{"compound": "Zn₂Y₂S₅", "space_group": "C2/c", "system": "P_S", "method": "r2SCAN, against HSE06's band edges", "peak energy of the acceptor's emission [eV]": 1.39, "defect's classical barrier to capture [eV]": 0.88}
{"compound": "MgAgAsS₃", "space_group": "P2₁3", "system": "P_S", "method": "r2SCAN, against HSE06's band edges", "peak energy of the acceptor's emission [eV]": 1.09, "defect's classical barrier to capture [eV]": 0.72}
{"compound": "W₂La₂O₉", "space_group": "P2₁/c", "system": "N_O", "method": "the study of a defect (r2SCAN, against HSE06's band edges)", "peak energy of the acceptor's emission [eV]": 2.08, "defect's classical barrier to capture [eV]": 0.92}
{"compound": "ilmenite-type TiZnO₃", "space_group": "R3̄", "system": "N_O", "method": "r2SCAN+rVV10, against HSE06's band edges", "peak energy of the acceptor's emission [eV]": 1.93, "defect's classical barrier to capture [eV]": 0.90}
{"compound": "GaCuAgBS₄", "space_group": "P222₁", "system": "P_S", "method": "the study of a defect (r2SCAN+rVV10, against HSE06's band edges, with one trapped carrier's self-interaction removed)", "peak energy of the acceptor's emission [eV]": 2.20, "defect's formation energy in mid-gap, under the growth that favours it [eV]": 0.88}
{"compound": "TiHgO₃", "space_group": "R3̄", "system": "N_O", "method": "r2SCAN+rVV10, against HSE06's band edges", "peak energy of the acceptor's emission [eV]": 1.08, "defect's classical barrier to capture [eV]": 0.43}
{"compound": "Hf₂N₂IBr", "space_group": "P2₁/m", "system": "C_N", "method": "r2SCAN+rVV10, against HSE06's band edges", "peak energy of the acceptor's emission [eV]": 2.05, "defect's classical barrier to capture [eV]": 2.65}